DFT results

- NbPS (Immm), (001) surface, 6.0 Å film: r²SCAN+rVV10 density of states within about 0.2 eV of the Fermi energy 0.454 states/eV per atom
- TiNbGe$_{2}$ (Cmmm, No. 65), (010) slab, 7.0 Å thick film: RPBE density of states within about 0.2 eV of the Fermi energy 0.745 states/eV per atom
- tetragonal diiron arsenide, (100) slab, 7.3 Å thick film: LDA density of states within about 0.2 eV of the Fermi energy 1.124 states/eV per atom, spin polarisation near the Fermi level -57.35 %, largest on-site spin moment 2.538 Bohr magnetons
- NbIrSi (Pnma, No. 62), (100) slab, 6.4 Å thick film: PW91 density of states within about 0.2 eV of the Fermi energy 0.539 states/eV per atom
- TaSnSe$_{4}$ (P2/m, No. 10): rev-vdW-DF2 density of states within about 0.2 eV of the Fermi energy 0.428 states/eV per atom
- bcc tantalum: r²SCAN+rVV10 density of states within about 0.2 eV of the Fermi energy 1.279 states/eV per atom, Fermi-surface average of v$_{F}$ 6.123 10⁵ m/s
- SrAg2Si2 (I4/mmm), (100) surface, 8.6 Å film: LDA (remark: doubtful) density of states within about 0.2 eV of the Fermi energy 0.395 states/eV per atom
- TiIrO$_{4}$ (Cmmm, No. 65): PBEsol+U density of states within about 0.2 eV of the Fermi energy 0.382 states/eV per atom
- Fe$_{2}$PtPd (Pmmm, No. 47), (110) slab, 4.3 Å thick film: PBEsol density of states within about 0.2 eV of the Fermi energy 0.896 states/eV per atom, spin polarisation near the Fermi level -63.97 %, largest on-site spin moment 2.969 Bohr magnetons
- 2H-tantalum disulfide (P6$_{3}$/mmc, No. 194), free-standing 2D crystal, 4 layers thick: LDA density of states within about 0.2 eV of the Fermi energy 0.746 states/eV per atom
- Li$_{2}$Pt (P6/mmm, No. 191): PBE density of states within about 0.2 eV of the Fermi energy 0.233 states/eV per atom, Fermi-surface average of v$_{F}$ 8.114 10⁵ m/s
- TiWAl$_{6}$ (C2/m, No. 12), (010) slab, 9.5 Å thick film: PBE density of states within about 0.2 eV of the Fermi energy 0.529 states/eV per atom